β-Si3N4(0001) with 6.0 NH2 and 6.0 NH per nm², C atom (in C5H13O2Si; bonded to 2 H, C and Si) of the adsorbed product of the step N-H* + Si(nPr)(OMe)3 → N-Si(nPr)(OMe)2* + MeOH, coverage 0.67 per nm² by PBEsol ΔSCF on r2SCAN+rVV10 geometries (remark: not checked against measurements; the product may have lower forms) → core-level C 1s binding-energy shift (relative to C bonded to 2 H, C and Si in gaseous Si(nPr)(OMe)3) -1.33 eV
clean (100) surface of nickel, surface Ni atom (bonded to 8 Ni; level with the surface's top heavy atom; one of 16 alike) by r2SCAN ΔSCF on r2SCAN+rVV10 geometries (remark: its calibration, in a metal, may not carry over; about the mean of a spin-split line) → BE(Ni 2p3/2) relative to the Fermi edge with single-line experimental calibration 851.55 eV
reaction H2* + O* → OH* + H* on Mo/Si-terminated tetragonal MoSi2(110) by r2SCAN+rVV10//rev-vdW-DF2 (remark: the same calculation in rev-vdW-DF2 missed its lab check) → ΔE‡ from the separately adsorbed reactants 1.11 eV
amorphous Al2O3 with 7.2 OH per nm², 1-hexene adsorbed, 1.11 nm² cell by r2SCAN+rVV10 (remark: one patch of a glass that a learned potential made; the slab has a lower form) → minimum C(molecule)–H(surface) distance 2.29 angstrom, net Bader charge of the adsorbed molecule 0.04 e
SiH2Cl2 adsorbed on Ni/Si-terminated NiSi(010) (axes b < a < c) by detailed balance with unit sticking on rev-vdW-DF2 (remark: this method missed its lab check on binding energies) → desorption rate constant at 200 °C, log10(k/s⁻¹) 6.9, desorption rate constant at 300 °C, log10(k/s⁻¹) 8.6, desorption rate constant at 400 °C, log10(k/s⁻¹) 9.8
F on O's site in amorphous In-Ga oxide (In:Ga = 2:1), at an O site originally bonded to Ga at 1.86 Å, Ga at 1.94 Å, In at 2.26 Å, Fermi level at the conduction band minimum, against ½F2 and ½O2 by HSE06 (remark: a learned potential made the glass; not checked against measurements; one site in one model; includes a lasting rearrangement of the glass) → formation energy in charge state -1 1.46 eV
O-site F dopant in amorphous InGaZnO (In/Ga/Zn = 1/3/6), at an O site originally bonded to Zn at 1.97 Å, Zn at 1.97 Å, Zn at 1.98 Å, Zn at 2.07 Å, Fermi level at the conduction band minimum, against ½F2 and ½O2 by r²SCAN (remark: a learned potential made the glass; not checked against measurements; one site in one model; in a larger cell the conduction band may take its electrons; the ion has left its site, so it's more like an interstitial near a neutral vacancy) → formation energy in charge state -1 0.37 eV
amorphous SiO₂ surface with an OH density of 4.1 nm⁻², etch step (*O)SiF3 + H2O(g) → *OH + SiF3(OH)(g) (H2O breaking the last Si-O back bond; once the site has reacted with 2 HF), at a site where one Si atom starts bonded to F at 1.57, F at 1.57, F at 1.57, O at 1.59 Å, 1.45 nm² cell by HSE06-D3(BJ)//r2SCAN+rVV10 (remark: r2SCAN+rVV10 missed its lab check on barriers; one patch of a glass that a learned potential made; one site of one small amorphous model; the surface is metastable, as it has a lower form) → intrinsic activation energy (relative to the adsorbed reactant) 1.54 eV, saddle-point energy relative to the separated reactants 0.71 eV, transition-state energy relative to the adsorbed products 1.08 eV
(110) face of bare tungsten, ordered monolayer of the carboxylic acid C7H6O2 (R-COOH → RCOO* + ½ H2, R = phenyl), 3.54 molecules per nm², 1 per cell by BEEF-vdW on rev-vdW-DF2 geometries (remark: not checked against measurements) → substrate workfunction (WF) before SAM deposition 5.06 eV
half-reaction [Ti(OH)₃(H₂O)₃]⁺(aq) + H⁺(aq) + e⁻ → [Ti(OH)₂(H₂O)₄]⁺(aq) by PBE0-D3(BJ)/SMD//B3LYP-D4 with no outer waters (remark: the same calculation in ωB97M-V/SMD missed its lab check; the method's mean absolute error on like measurements is 0.38 V) → standard half-cell reduction potential versus SHE -0.21 V
amorphous TiO₂ surface with an OH density of 4.1 nm⁻², reaction Ru(tmm)(CO)3 → Ru(tmm)(CO)2* + CO (Ru(tmm)(CO)3 = tricarbonyl(trimethylenemethane)ruthenium) at a full inhibitor layer of acetylacetone (enol) (bound by Hacac + OH* → C5H7O2* + H2O; 2.0 per nm²), 1.46 nm² cell by r2SCAN+rVV10 (remark: an unconfirmed saddle; one patch of a glass that a learned potential made) → Bader partial charge on the reacting O atom in the transition-state structure -1.17 e, Bader partial charge on the reacting Ru atom in the transition-state structure 0.90 e, Bader partial charge on the reacting C atom in the transition-state structure 1.15 e
rutile TiO₂–GeO₂ with (110) superlattice ordering, 1 and 1 cation planes in turn, stress-free, space group Pmmm by r2SCAN+rVV10 (remark: not checked against measurements) → O character of the VBM 0.99, normalized projection of the CBM onto Ti atoms 0.65, normalized projection of the CBM onto Ge atoms 0.21, normalized projection of the CBM onto O atoms 0.14
amorphous In-Ga-Zn oxide (In:Ga:Zn = 3:1:1), In atom (bonded to 6 O at 2.12 to 2.40 Å), defect-free, quenched sample 4 by r²SCAN (remark: such values missed their lab check, which had only other elements; a learned potential made the glass) → ¹¹⁵In quadrupolar coupling constant C_Q 206 MHz, electric-field-gradient (EFG) asymmetry η 0.57
AlN(0001) surface with 75% of the surface Al sites terminated by OH and 25% by H₂O, band of the torsion of OH2 bonded to Al (mixed with the Al-O stretch of OH bonded to Al; bend of OH bonded to Al; one mode per cell), 1.0 nm² cell by PBEsol (remark: the slab has an unscreened polarization field) → wave number (harmonic) 799 cm⁻¹
c-Si, O–N complex (Oᵢ–N(Si)), charge +1, atom: O with 2 Si at 1.61 to 1.65 Å, part of the defect by PBEsol ΔSCF on r2SCAN geometries (remark: such values missed their lab check; one k-point can split like atoms by about 0.3 eV) → O 1s XPS chemical shift vs. interstitial O (q = 0) 0.63 eV
amorphous organosilica (SiCOH) with a quarter of its siloxane linkages replaced by Si-CH₂-Si (represented by Si₃₂C₁₆O₄₈H₃₂), reaction Si-O + HCl → Si-Cl + H-O of one molecule with one Si-O bond, at one 1.62 Å bond picked as typical, with the attacked Si bonded to 4 O, and the leaving O to 2 Si at an angle of 144° to the bond by r2SCAN+rVV10 (remark: this method missed its lab check on reaction energies; the glass is a bond-switching model; the attacked bond doesn't fully break) → Gibbs free energy of reaction at 25 °C with each gas at 1 bar 1.37 eV, Gibbs free energy of reaction at 400 °C with each gas at 1 bar 1.95 eV, Gibbs free energy of reaction at 900 °C with each gas at 1 bar 2.70 eV